Simulation summary

formula, system, method, remark, result
the gas-phase reaction SiCl2(CH3)2 → SiCl2(CH2)(CH3) + H, -, r2SCAN+rVV10//PBE0-D3(BJ), not checked against measurements, ΔrH(298 K) 409.2 kJ/mol
gas-phase reaction MoOCl4 + NH3 → MoOCl3(NH2) + HCl, -, PBE0-D3(BJ), not checked against measurements, ΔH_rxn at 298 K 25.9 kJ/mol; entropy of reaction at 298 K and 1 bar 16 J/(mol K)
the gas-phase reaction Al(CH3)2Cp → AlCp + C2H6, -, ωB97M(2)//PBE0-D3(BJ), not checked against measurements, ΔrH(298 K) 41.1 kJ/mol
gas-phase reaction Al(N(CH3)2)2(dmap) → Al(CH3NCH2CH(CH3)O)(N(CH3)2)2 + CH3, dmap: 1-dimethylamino-2-propoxide, r2SCAN+rVV10//PBE0-D3(BJ), not checked against measurements, ΔrH(298 K) 255.2 kJ/mol
gas-phase insertion Pt(CH3)2(cod) + SiH2 → Pt(SiH2CH3)(CH3)(cod), "cod: 1,5-cyclooctadiene", r2SCAN-D4//ωB97X-D3(BJ), the same calculation in ωB97M-V missed its lab check on transition metals' reaction enthalpies, ΔrH(298 K) -333.3 kJ/mol
gas-phase reaction WF4 → WF3 + F, -, ωB97M(2)//PBE0-D3(BJ), -, ΔrH(298 K) 528.6 kJ/mol
vapor-phase conversion of TiF4 to Ti(N(CH3)2)F3 by ligand exchange with SiH3N(CH3)2 (byproduct SiH3F), -, PBE0-D3(BJ)//ωB97X-D3(BJ), not checked against measurements, ΔrH(298 K) -6.8 kJ/mol
gas-phase reaction Y(NMe2)3 + NH3 → Y(NH2)(NMe2)2 + HNMe2, -, CCSD(T)//PBE0-D3(BJ), not checked against measurements, ΔH_rxn at 298 K -0.6 kJ/mol
gas-phase reaction ZnCl2 + N2H4 → Zn(NH2NH)Cl + HCl, -, ωB97M-V//ωB97X-D3(BJ), -, ΔrH(298 K) 109.9 kJ/mol; Gibbs free energy of the products relative to the reactants at 100 °C and 1 bar 104.1 kJ/mol; Gibbs free energy of the products relative to the reactants at 200 °C and 1 bar 102.4 kJ/mol; Gibbs free energy of the products relative to the reactants at 300 °C and 1 bar 100.7 kJ/mol; Gibbs free energy of the products relative to the reactants at 400 °C and 1 bar 98.9 kJ/mol
the gas-phase reaction Al(CH3)3 → Al(CH3)2 + CH3, -, ωB97M(2)//PBE0-D3(BJ), not checked against measurements, ΔrH(298 K) 351.8 kJ/mol
the gas-phase reaction AlMe2(iBu) → AlHMe2 + Me2C=CH2, -, ωB97M-V//PBE0-D3(BJ), not checked against measurements, "ΔH_rxn at 298 K 104.4 kJ/mol; free energy change ΔG for the reaction at 298 K, 1 bar 57 kJ/mol; free energy change ΔG for the reaction at 500 K, 1 bar 23 kJ/mol; free energy change ΔG for the reaction at 700 K, 1 bar -11 kJ/mol"
the gas-phase reaction PH2(NiPr2) → PH + HNiPr2, -, ωB97M(2)//PBE0-D3(BJ), not checked against measurements, ΔH_rxn at 298 K 200.3 kJ/mol
gas-phase reaction Nb((CH3)3CN)(N(CH3)2)3 → Nb(CH3C(CH3)N)(N(CH3)2)3 + CH3, -, ωB97M-V//PBE0-D3(BJ), not checked against measurements, ΔrH(298 K) 275.8 kJ/mol
gas-phase reaction SiEtF3 → SiHF3 + C2H4, -, CCSD(T)//PBE0-D3(BJ), not checked against measurements, ΔH_rxn at 298 K 136.6 kJ/mol
the gas-phase reaction SiCl(CH3)3 → C2H6 + SiClCH3, -, r2SCAN+rVV10//PBE0-D3(BJ), not checked against measurements, ΔrH(298 K) 266.2 kJ/mol
gas-phase reaction MgMe2 + H2O → MgMe(OH) + CH4, -, ωB97M(2)//PBE0-D3(BJ), not checked against measurements, ΔH_rxn at 298 K -137.0 kJ/mol
gas-phase ligand exchange MoO2(acac)2 + AlH3 → MoH(O)2(acac) + AlH2(acac), acac: acetylacetonate, ωB97M-V//ωB97X-D3(BJ), not checked against measurements, ΔrH(298 K) -145.9 kJ/mol; Gibbs free energy of the products relative to the reactants at 100 °C and 1 bar -160.2 kJ/mol; Gibbs free energy of the products relative to the reactants at 200 °C and 1 bar -164.3 kJ/mol; Gibbs free energy of the products relative to the reactants at 300 °C and 1 bar -168.3 kJ/mol; Gibbs free energy of the products relative to the reactants at 400 °C and 1 bar -172.3 kJ/mol
gas-phase reaction RhCp(chd) + NH3 → Rh(NH2)(chd) + CpH, "chd: 1,3-cyclohexadiene", CCSD(T)//PBE0-D3(BJ), not checked against measurements, ΔH_rxn at 298 K 206.2 kJ/mol
gas-phase reaction P(CH3)3 → P(CH3)2 + CH3, -, rev-vdW-DF2//PBE0-D3(BJ), -, ΔrH(298 K) 301.3 kJ/mol
gas-phase reaction SiCl3OCH(CH2N(CH3)2)(CH3) → CH3N(CH3)CH2C(CH3)O + SiHCl3, -, r2SCAN-D4//PBE0-D3(BJ), not checked against measurements, ΔrH(298 K) 174.8 kJ/mol
gas-phase ligand exchange Pt(MeCp)(CH3)3 + Al(CH3)3 → Pt(CH3)4 + Al(MeCp)(CH3)2, -, PBE0-D3(BJ)//ωB97X-D3(BJ), not checked against measurements, ΔrH(298 K) 123.4 kJ/mol
the gas-phase reaction WF6 + SiH(NH2)3 → WHF5 + SiF(NH2)3, second reactant: a molecular model of a hydride on nitride; surface modeled: silicon nitride, PW6B95-D3(BJ)//ωB97X-D3(BJ), not checked against measurements, ΔrH(298 K) 4.2 kJ/mol
the gas-phase reaction AsEt3 + H2O → AsEt2(OH) + C2H6, -, PBE0-D3(BJ), not checked against measurements, ΔH_rxn at 298 K -19.8 kJ/mol; entropy of reaction at 298 K and 1 bar 9 J/(mol K)
gas-phase reaction SbH2Ph → SbH + C6H6, -, CCSD(T)//PBE0-D3(BJ), not checked against measurements, ΔH_rxn at 298 K 65.1 kJ/mol
gas-phase reaction TiBr3 → TiBr2 + Br, -, CCSD(T)//PBE0-D3(BJ), not checked against measurements, ΔrH(298 K) 370.9 kJ/mol
the gas-phase reaction Y(NEtMe)3 + H2O → Y(NEtMe)2(OH) + HNEtMe, -, CCSD(T)//PBE0-D3(BJ), not checked against measurements, ΔH_rxn at 298 K -70.8 kJ/mol
gas-phase reaction AlH2(acac) → AlH2 + acac, acac: acetylacetonate, PBE0-D3(BJ), not checked against measurements, ΔrH(298 K) 557.0 kJ/mol; entropy of reaction at 298 K and 1 bar 198 J/(mol K)
gas-phase reaction Zn(C2H5)(hfac) → Zn(C2H5) + hfac, hfac: hexafluoroacetylacetonate, RPBE//PBE0-D3(BJ), not checked against measurements, ΔrH(298 K) 360.4 kJ/mol
gas-phase reaction WO2I → WOI + O, -, CCSD(T)//PBE0-D3(BJ), not checked against measurements, ΔrH(298 K) 684.0 kJ/mol
"ZrCl4 + SiF2 → Zr(SiClF2)Cl3 (insertion, gas phase)", -, r2SCAN-D4//ωB97X-D3(BJ), the same calculation in ωB97M-V missed its lab check on transition metals' reaction enthalpies; the bond is only partly broken in the product, ΔrH(298 K) -43.3 kJ/mol
gas-phase reaction TaCl4(OiPr) → TaHCl4 + Me2CO, -, r2SCAN-D4//PBE0-D3(BJ), not checked against measurements, ΔH_rxn at 298 K 210.1 kJ/mol
gas-phase reaction Mo(O)HCl2 → MoOCl + HCl, -, ωB97M(2)//PBE0-D3(BJ), not checked against measurements, ΔH_rxn at 298 K 245.9 kJ/mol